Simulation summary

wurtzite aluminum nitride (space group P63mc), germanium–titanium defect pair (Ge(Al)–Ti(Al)), charge -2, atom: Ge with 3 N at 1.99 to 2.10 Å and 1 Ti at 2.40 Å, part of the defect | HSE06 ΔSCF on r2SCAN geometries (remark: such values missed their lab check) | core-level Ge 2p binding-energy shift (relative to Ge on Al's site at charge +1) -3.41 eV
germanium-I, antimony–oxygen defect pair (Sb(Ge)–O(i)), at the measured lattice, charge +1, atom: Ge with 1 O at 1.79 Å, 2 Ge at 2.41 to 2.42 Å and 1 Sb at 2.60 Å, 1.8 Å from the defect | r2SCAN ΔSCF (remark: such values missed their lab check; one k-point can split like atoms by about 0.3 eV; it made Ge-O's shifts about four times too small) | core-level Ge 2p binding-energy shift (relative to the perfect crystal) 0.66 eV
hexagonal La2O3 (space group P-3m1), Ge on La's site next to Si on La's site, charge 0, atom: Ge with 3 O at 1.90 to 2.11 Å, part of the defect | HSE06 ΔSCF on r2SCAN geometries (remark: such values missed their lab check) | core-level Ge 2p binding-energy shift (relative to Ge on La's site at charge +1) -1.30 eV
4H-silicon carbide (space group P63mc), boron–germanium defect pair (B(C)–Ge(Si)), 4H polytype, charge -1, on the C site with 4 Si at 1.89 Å and the Si site with 4 C at 1.89 to 1.90 Å, atom: Ge with 1 B at 1.95 Å and 3 C at 1.97 to 1.98 Å, part of the defect | r2SCAN ΔSCF (remark: such values missed their lab check) | core-level Ge 2p binding-energy shift (relative to Ge on Si's site at charge 0) -1.08 eV | initial-state part of the Ge 2p shift (relative to Ge on Si's site at charge 0) -0.98 eV | final-state (screening) part of the Ge 2p shift (relative to Ge on Si's site at charge 0) -0.10 eV
pseudomorphic Si0.5Ge0.5/Si(001), Ge atom (bonded to 1 Si at 2.42 Å and 2 Ge at 2.48 to 2.53 Å; 2.0 Å from the defect's centre; 1.8 Å into the Si0.5Ge0.5 from the interface) at a Si vacancy (charge -2; 0.7 Å into the Si0.5Ge0.5 from the interface) in a stack | HSE06 ΔSCF (remark: atoms' shifts narrowly missed their lab check; one small model of the interface; not converged with the cell's size) | core-level Ge 2p binding-energy shift (relative to the mean line inside the Si0.5Ge0.5 without the defect) -1.03 eV
bixbyite yttrium oxide, germanium–hafnium defect pair (Ge(Y)–Hf(Y)), charge 0, on the Y site with 6 O at 2.28 Å and the Y site with 6 O at 2.25 to 2.33 Å, atom: Ge with 3 O at 2.00 to 2.05 Å, part of the defect | HSE06 ΔSCF on r2SCAN geometries (remark: such values missed their lab check) | core-level Ge 2p binding-energy shift (relative to Ge on Y's site at charge +1) -1.58 eV
HfO2/SiO2 on Si0.75Ge0.25(001) pseudomorphically strained to Si, Ge atom (bonded to 2 Si at 2.33 to 2.38 Å, 1 Al at 2.38 Å and 1 Ge at 2.42 Å; bonded to the added Al; 1.8 Å into the Si0.75Ge0.25 from the Si0.75Ge0.25/SiO2 interface at the channel's lower face) at a Si dangling bond (backed by two Ge and one O) with Al in place of the Si (charge 0; 0.7 Å into the Si0.75Ge0.25 from the Si0.75Ge0.25/SiO2 interface at the channel's lower face) in a stack | PBEsol ΔSCF on HSE06 geometries (remark: atoms' shifts narrowly missed their lab check; one small model of the interface; the alloy is an ordered stand-in) | core-level Ge 2p binding-energy shift (relative to the mean line inside the Si0.75Ge0.25 without the defect) -0.23 eV | initial-state part of the Ge 2p shift (relative to the mean line inside the Si0.75Ge0.25 without the defect) -0.25 eV | final-state (screening) part of the Ge 2p shift (relative to the mean line inside the Si0.75Ge0.25 without the defect) 0.02 eV
monoclinic ZrO2 (space group P21/c), Ge on Zr's site next to Ge on Zr's site, charge -2, atom: Ge with 3 O at 1.93 to 2.03 Å, part of the defect | HSE06 ΔSCF on r2SCAN geometries (remark: such values missed their lab check) | core-level Ge 2p binding-energy shift (relative to Ge on Zr's site at charge 0) -2.16 eV
wurtzite GaN (space group P63mc), Be on Ga's site next to Ge on Ga's site, charge 0, atom: Ge with 4 N at 1.86 to 1.91 Å, part of the defect | PBEsol ΔSCF on r2SCAN geometries (remark: such values missed their lab check) | core-level Ge 2p binding-energy shift (relative to Ge on Ga's site at charge +1) -0.49 eV
monoclinic gallium oxide, fluorine–germanium defect pair (F(O)–Ge(Ga)), charge 0, on the O site with 3 Ga at 1.84 to 1.94 Å and the Ga site with 4 O at 1.84 to 1.87 Å, atom: Ge with 3 O at 1.84 to 1.91 Å and 1 Ga at 2.60 Å, part of the defect | HSE06 ΔSCF on r2SCAN geometries (remark: such values missed their lab check) | core-level Ge 2p binding-energy shift (relative to Ge on Ga's site at charge +1) -1.90 eV